{"compound": "interstitial hydrogen in amorphous indium gallium oxide (In:Ga = 2:1)", "system": "per-site values, averaged", "method": "DD-PBE0 + transition-state theory with r²SCAN prefactors", "remark": "a learned potential made the glass; not checked against measurements; only 10 of 32 sites gave a value; in r2SCAN it would probably ionise first at some sites; a larger cell would probably lower r2SCAN's barrier at most sites", "log10(k/s⁻¹) for the lowest-barrier M–H → hydroxyl conversion at 100 °C, q = -1": -2.8, "log10(k/s⁻¹) for the lowest-barrier M–H → hydroxyl conversion at 250 °C, q = -1": 1.9, "log10(k/s⁻¹) for the lowest-barrier M–H → hydroxyl conversion at 400 °C, q = -1": 4.5}
{"compound": "oxygen vacancy (V_O) in amorphous indium gallium zinc oxide with In:Ga:Zn = 5:1:3", "system": "per-site values, averaged", "method": "HSE06 + transition-state theory with r²SCAN prefactors", "remark": "a learned potential made the glass; not checked against measurements", "log₁₀ Γv (Γv in s⁻¹), minimum-barrier vacancy hop, charge +2, T = 100 °C": 3.6, "log₁₀ Γv (Γv in s⁻¹), minimum-barrier vacancy hop, charge +2, T = 250 °C": 6.2, "log₁₀ Γv (Γv in s⁻¹), minimum-barrier vacancy hop, charge +2, T = 400 °C": 7.7}
{"compound": "interstitial H in amorphous In-Ga-Zn-O with an In:Ga:Zn atomic ratio of 2:2:1", "system": "per-site values, averaged", "method": "DD-PBE0 + transition-state theory with r²SCAN prefactors", "remark": "a learned potential made the glass; not checked against measurements; only 11 of 32 sites gave a value; in r2SCAN it would probably ionise first at some sites; a larger cell would probably lower r2SCAN's barrier at most sites", "log10(k/s⁻¹) for the lowest-barrier M–H → hydroxyl conversion at 100 °C, q = -1": -2.3, "log10(k/s⁻¹) for the lowest-barrier M–H → hydroxyl conversion at 250 °C, q = -1": 2.1, "log10(k/s⁻¹) for the lowest-barrier M–H → hydroxyl conversion at 400 °C, q = -1": 4.7}
{"compound": "V_O+2H complex in a-InGaO (In:Ga = 1:5)", "system": "per-site values, averaged", "method": "HSE06 + transition-state theory with r²SCAN prefactors", "remark": "a learned potential made the glass; not checked against measurements", "log₁₀ Γ (Γ in s⁻¹), minimum-barrier H hop between metal sites, charge 0, T = 100 °C": -0.1, "log₁₀ Γ (Γ in s⁻¹), minimum-barrier H hop between metal sites, charge 0, T = 250 °C": 3.6, "log₁₀ Γ (Γ in s⁻¹), minimum-barrier H hop between metal sites, charge 0, T = 400 °C": 5.7}
{"compound": "V_O+2H complex in a-InZnO (In:Zn = 1:5)", "system": "per-site values, averaged", "method": "HSE06 (relaxed in HSE06) + transition-state theory with r²SCAN prefactors", "remark": "a learned potential made the glass; not checked against measurements; in r2SCAN it would probably ionise first at some sites; a larger cell would probably lower r2SCAN's barrier at most sites", "lg of the lowest-barrier 2 metal–H → H2 rate in s⁻¹, 0 charge state, 100 °C": -4.2, "lg of the lowest-barrier 2 metal–H → H2 rate in s⁻¹, 0 charge state, 250 °C": 0.9, "lg of the lowest-barrier 2 metal–H → H2 rate in s⁻¹, 0 charge state, 400 °C": 3.8}
{"compound": "an O vacancy holding two H in amorphous In-Ga-Zn oxide (In:Ga:Zn = 2:1:1)", "system": "mean over sites", "method": "r²SCAN + transition-state theory", "remark": "a learned potential made the glass; not checked against measurements", "lg of the lowest-barrier 2 metal–H → metal–H + hydroxyl rate in s⁻¹, 0 charge state, 100 °C": 1.9, "lg of the lowest-barrier 2 metal–H → metal–H + hydroxyl rate in s⁻¹, 0 charge state, 250 °C": 5.1, "lg of the lowest-barrier 2 metal–H → metal–H + hydroxyl rate in s⁻¹, 0 charge state, 400 °C": 6.9}
{"compound": "interstitial hydrogen in amorphous indium zinc oxide (In:Zn = 1:2)", "system": "per-site values, averaged", "method": "HISS + transition-state theory with r²SCAN prefactors", "remark": "a learned potential made the glass; not checked against measurements; in r2SCAN it would probably ionise first at some sites; a larger cell would probably lower r2SCAN's barrier at some sites", "log₁₀ Γ (Γ in s⁻¹), minimum-barrier H hop between metal sites, charge -1, T = 100 °C": 2.8, "log₁₀ Γ (Γ in s⁻¹), minimum-barrier H hop between metal sites, charge -1, T = 250 °C": 5.8, "log₁₀ Γ (Γ in s⁻¹), minimum-barrier H hop between metal sites, charge -1, T = 400 °C": 7.4}
{"compound": "interstitial H2 in amorphous InGaZnO_x (In:Ga:Zn = 3:2:1)", "system": "averaged over sites bordering voids", "method": "r²SCAN + transition-state theory", "remark": "a learned potential made the glass; not checked against measurements", "common logarithm of the H2 jump rate over the lowest barrier, per second, 100 °C, charge state 0": -3.6, "common logarithm of the H2 jump rate over the lowest barrier, per second, 250 °C, charge state 0": 0.9, "common logarithm of the H2 jump rate over the lowest barrier, per second, 400 °C, charge state 0": 3.4}
{"compound": "interstitial H2 in amorphous InGaZnO_x (In:Ga:Zn = 1:2:1)", "system": "averaged over sites bordering voids", "method": "DD-PBE0 + transition-state theory with r²SCAN prefactors", "remark": "a learned potential made the glass; not checked against measurements", "log10 of the rate per second for H2 converting to one H on a metal site and a hydroxyl, lowest-barrier path, charge 0, at 100 °C": 5.0, "log10 of the rate per second for H2 converting to one H on a metal site and a hydroxyl, lowest-barrier path, charge 0, at 250 °C": 6.9, "log10 of the rate per second for H2 converting to one H on a metal site and a hydroxyl, lowest-barrier path, charge 0, at 400 °C": 7.9}
{"compound": "O vacancy filled by one H in amorphous In-Ga-Zn oxide, In:Ga:Zn atomic ratio 1:4:1", "system": "per-site values, averaged", "method": "HISS + transition-state theory with r²SCAN prefactors", "remark": "a learned potential made the glass; not checked against measurements", "log₁₀ Γ (Γ in s⁻¹), minimum-barrier H hop between metal sites, charge +1, T = 100 °C": -15.1, "log₁₀ Γ (Γ in s⁻¹), minimum-barrier H hop between metal sites, charge +1, T = 250 °C": -7.0, "log₁₀ Γ (Γ in s⁻¹), minimum-barrier H hop between metal sites, charge +1, T = 400 °C": -2.4}
{"compound": "V_O filled by one H in amorphous Ga-Zn-O, Ga:Zn = 1:1", "system": "per-site values, averaged", "method": "HSE06 + transition-state theory with r²SCAN prefactors", "remark": "a learned potential made the glass; not checked against measurements", "log10(k/s⁻¹) for the lowest-barrier M–H → hydroxyl conversion at 100 °C, q = +1": -4.9, "log10(k/s⁻¹) for the lowest-barrier M–H → hydroxyl conversion at 250 °C, q = +1": 0.3, "log10(k/s⁻¹) for the lowest-barrier M–H → hydroxyl conversion at 400 °C, q = +1": 3.2}
{"compound": "molecular H2 at an interstitial site in a-InGaZnO4 with a reduced density of 5.53 g/cm³", "system": "averaged over sites bordering voids", "method": "r²SCAN + transition-state theory", "remark": "a learned potential made the glass; not checked against measurements", "common logarithm of the H2 jump rate over the lowest barrier, per second, 100 °C, charge state 0": 3.8, "common logarithm of the H2 jump rate over the lowest barrier, per second, 250 °C, charge state 0": 6.1, "common logarithm of the H2 jump rate over the lowest barrier, per second, 400 °C, charge state 0": 7.4}
{"compound": "an O vacancy holding two H in amorphous In-Ga-Zn oxide (In:Ga:Zn = 1:3:6)", "system": "mean over sites", "method": "r²SCAN + transition-state theory", "remark": "a learned potential made the glass; not checked against measurements", "lg of the lowest-barrier 2 metal–H → metal–H + hydroxyl rate in s⁻¹, 0 charge state, 100 °C": -1.1, "lg of the lowest-barrier 2 metal–H → metal–H + hydroxyl rate in s⁻¹, 0 charge state, 250 °C": 3.0, "lg of the lowest-barrier 2 metal–H → metal–H + hydroxyl rate in s⁻¹, 0 charge state, 400 °C": 5.3}
{"compound": "interstitial molecular H2 in amorphous indium gallium oxide (In:Ga = 3:1)", "system": "averaged over sites bordering voids", "method": "r²SCAN + transition-state theory", "remark": "a learned potential made the glass; not checked against measurements", "common logarithm of the H2 jump rate over the lowest barrier, per second, 100 °C, charge state 0": 1.6, "common logarithm of the H2 jump rate over the lowest barrier, per second, 250 °C, charge state 0": 4.7, "common logarithm of the H2 jump rate over the lowest barrier, per second, 400 °C, charge state 0": 6.5}
{"compound": "two H trapped at one O vacancy in amorphous In–Ga–Zn–O with an In:Ga:Zn cation ratio of 4:2:3", "system": "per-site values, averaged", "method": "HSE06 (relaxed in HSE06) + transition-state theory with r²SCAN prefactors", "remark": "a learned potential made the glass; not checked against measurements; in r2SCAN it would probably ionise first at some sites", "log₁₀ Γ (Γ in s⁻¹), minimum-barrier H hop between metal sites, charge 0, T = 100 °C": 4.4, "log₁₀ Γ (Γ in s⁻¹), minimum-barrier H hop between metal sites, charge 0, T = 250 °C": 6.9, "log₁₀ Γ (Γ in s⁻¹), minimum-barrier H hop between metal sites, charge 0, T = 400 °C": 7.8}
{"compound": "O vacancy filled by one H in amorphous In-Ga-Zn oxide, In:Ga:Zn atomic ratio 1:1:4", "system": "per-site values, averaged", "method": "HISS + transition-state theory with r²SCAN prefactors", "remark": "a learned potential made the glass; not checked against measurements; in r2SCAN it would probably ionise first at some sites", "log₁₀ Γ (Γ in s⁻¹), minimum-barrier H hop between metal sites, charge +1, T = 100 °C": -12.8, "log₁₀ Γ (Γ in s⁻¹), minimum-barrier H hop between metal sites, charge +1, T = 250 °C": -5.4, "log₁₀ Γ (Γ in s⁻¹), minimum-barrier H hop between metal sites, charge +1, T = 400 °C": -1.2}
{"compound": "interstitial H in amorphous In-Ga-Zn oxide (In:Ga:Zn = 3:1:2)", "system": "mean over sites", "method": "HISS + transition-state theory with r²SCAN prefactors", "remark": "a learned potential made the glass; not checked against measurements; only 8 of 28 sites gave a value; in r2SCAN it would probably ionise first at some sites; a larger cell would probably lower r2SCAN's barrier at most sites", "log10(k/s⁻¹) for the lowest-barrier M–H → hydroxyl conversion at 100 °C, q = -1": -5.7, "log10(k/s⁻¹) for the lowest-barrier M–H → hydroxyl conversion at 250 °C, q = -1": -0.3, "log10(k/s⁻¹) for the lowest-barrier M–H → hydroxyl conversion at 400 °C, q = -1": 2.8}
{"compound": "interstitial H in amorphous In-Ga-Zn oxide (In:Ga:Zn = 4:1:1)", "system": "mean over sites", "method": "HISS + transition-state theory with r²SCAN prefactors", "remark": "a learned potential made the glass; not checked against measurements", "log10 of the proton hop rate (s⁻¹) to another O, lowest-barrier hop, charge state +1, 100 °C": 5.8, "log10 of the proton hop rate (s⁻¹) to another O, lowest-barrier hop, charge state +1, 250 °C": 7.8, "log10 of the proton hop rate (s⁻¹) to another O, lowest-barrier hop, charge state +1, 400 °C": 9.0}
{"compound": "interstitial molecular H2 in amorphous gallium zinc oxide (Ga:Zn = 5:1)", "system": "averaged over sites bordering voids", "method": "r²SCAN + transition-state theory", "remark": "a learned potential made the glass; not checked against measurements", "common logarithm of the H2 jump rate over the lowest barrier, per second, 100 °C, charge state 0": -0.5, "common logarithm of the H2 jump rate over the lowest barrier, per second, 250 °C, charge state 0": 3.1, "common logarithm of the H2 jump rate over the lowest barrier, per second, 400 °C, charge state 0": 5.1}
{"compound": "an O vacancy holding two H in amorphous Ga-Zn oxide (Ga:Zn = 1:5)", "system": "mean over sites", "method": "DD-PBE0 + transition-state theory with r²SCAN prefactors", "remark": "a learned potential made the glass; not checked against measurements", "lg of the lowest-barrier 2 metal–H → H2 rate in s⁻¹, 0 charge state, 100 °C": -11.8, "lg of the lowest-barrier 2 metal–H → H2 rate in s⁻¹, 0 charge state, 250 °C": -4.5, "lg of the lowest-barrier 2 metal–H → H2 rate in s⁻¹, 0 charge state, 400 °C": -0.4}
{"compound": "V_O+2H complex in a-InZnO (In:Zn = 2:1)", "system": "per-site values, averaged", "method": "DD-PBE0 + transition-state theory with r²SCAN prefactors", "remark": "a learned potential made the glass; not checked against measurements; in r2SCAN it would probably ionise first at some sites", "log₁₀ Γ (Γ in s⁻¹), minimum-barrier H hop between metal sites, charge 0, T = 100 °C": 1.0, "log₁₀ Γ (Γ in s⁻¹), minimum-barrier H hop between metal sites, charge 0, T = 250 °C": 4.4, "log₁₀ Γ (Γ in s⁻¹), minimum-barrier H hop between metal sites, charge 0, T = 400 °C": 6.4}
{"compound": "V_O filled by one H in amorphous Ga-Zn-O, Ga:Zn = 2:1", "system": "per-site values, averaged", "method": "DD-PBE0 + transition-state theory with r²SCAN prefactors", "remark": "a learned potential made the glass; not checked against measurements", "log10(k/s⁻¹) for the lowest-barrier M–H → hydroxyl conversion at 100 °C, q = +1": -5.2, "log10(k/s⁻¹) for the lowest-barrier M–H → hydroxyl conversion at 250 °C, q = +1": 0.0, "log10(k/s⁻¹) for the lowest-barrier M–H → hydroxyl conversion at 400 °C, q = +1": 3.0}
{"compound": "interstitial molecular H2 in amorphous indium gallium oxide (In:Ga = 1:2)", "system": "averaged over sites bordering voids", "method": "HISS + transition-state theory with r²SCAN prefactors", "remark": "a learned potential made the glass; not checked against measurements", "log10 of the rate per second for H2 converting to one H on a metal site and a hydroxyl, lowest-barrier path, charge 0, at 100 °C": 2.0, "log10 of the rate per second for H2 converting to one H on a metal site and a hydroxyl, lowest-barrier path, charge 0, at 250 °C": 4.9, "log10 of the rate per second for H2 converting to one H on a metal site and a hydroxyl, lowest-barrier path, charge 0, at 400 °C": 6.5}
{"compound": "O vacancy filled by one H in amorphous In-Ga-Zn oxide, In:Ga:Zn atomic ratio 10:1:1", "system": "per-site values, averaged", "method": "HISS + transition-state theory with r²SCAN prefactors", "remark": "a learned potential made the glass; not checked against measurements; in r2SCAN it would probably ionise first at some sites", "log10(k/s⁻¹) for the lowest-barrier M–H → hydroxyl conversion at 100 °C, q = +1": -3.6, "log10(k/s⁻¹) for the lowest-barrier M–H → hydroxyl conversion at 250 °C, q = +1": 1.2, "log10(k/s⁻¹) for the lowest-barrier M–H → hydroxyl conversion at 400 °C, q = +1": 3.9}